Calculated properties

With transition-state theory on rev-vdW-DF2//r2SCAN+rVV10 (no better than guessing on published processes), we obtain for the initial uptake of tricarbonyl(trimethylenemethane)ruthenium after the inhibitor aniline (100 Pa; a full layer wherever it stays) on bare Ru(0001) versus dried amorphous SiO2, with strained, exposed Si and 1.4 free OH per nm² (precursor at 10 Pa) (remark: this method missed its lab check on sticking probabilities; first steps on ideal surfaces, not a film's selectivity; one patch of a glass that a learned potential made; the limits are for a further step that takes 1 s or no time; the slab has a lower form; this approach missed its lab check on selectivity; uptake on Ru(0001) may be too high; uptake on dried SiO2 may be too high) a lower limit of log10 of the uptake rate on Ru(0001) over that on dried SiO2 (150 °C) of 12.2, a lower limit of log10 of the uptake rate on Ru(0001) over that on dried SiO2 (250 °C) of 8.2, a lower limit of log10 of the uptake rate on Ru(0001) over that on dried SiO2 (350 °C) of 7.7, a upper limit of log10 of the uptake rate on Ru(0001) over that on dried SiO2 (150 °C) of 13.9, a upper limit of log10 of the uptake rate on Ru(0001) over that on dried SiO2 (250 °C) of 12.0 and a upper limit of log10 of the uptake rate on Ru(0001) over that on dried SiO2 (350 °C) of 12.9.